Simulation summary

When RhBi2 (space group P21/c) (-3% biaxial strain in the (001) plane) is calculated with GGA-PBEsol, the density of states within about 0.4 eV of the Fermi level is 0.358 states/eV per atom, the energy relative to the unstrained cell is 26.09 meV/atom and the mean in-plane stress, positive in tension is -5.813 GPa. We ran r²SCAN+rVV10 on Sn6O (space group P-31c, no. 163) and found that its density of states within about 0.4 eV of the Fermi level is 0.428 states/eV per atom. When Au10InBi (space group C2, no. 5) (-1.5% biaxial strain in the (100) plane) is calculated with GGA-PBEsol, the density of states within about 0.4 eV of the Fermi level is 0.288 states/eV per atom, the energy relative to the unstrained cell is 4.488 meV/atom and the mean in-plane stress, positive in tension is -2.624 GPa. We ran GGA-PBEsol on PdCo5GeSi5 (space group Pmm2, no. 25) and found that its density of states within about 0.4 eV of the Fermi level is 0.615 states/eV per atom, its spin polarisation near the Fermi level is -15.88 % and its largest spin moment on one atom is 0.491 μB.